Simulation summary

## ordered In₀.₂Ga₀.₄Al₀.₄P [No. 119], (100)-oriented surface, 5.9-Å-thick slab
r²SCAN+D3(BJ) results
remark: doubtful: it includes the strain energy of another functional's geometry
surface energy: 1.12 J/m²

## PtAuAg2 [Pmm2], Cu substituting for Ag (next to 6 Ag, 4 Au and 2 Pt), 1 in 16
N12 results
density of states within about 0.4 eV of the Fermi level: 0.372 states/eV per atom